Simulation summary

Crystal & Symmetry & System & Method & Theoretical electronic band gap [eV] \\
\hline
cesium niobate & No. 99 & in the TlNbO$_3$ lattice & CAM-B3LYP & 6.28 \\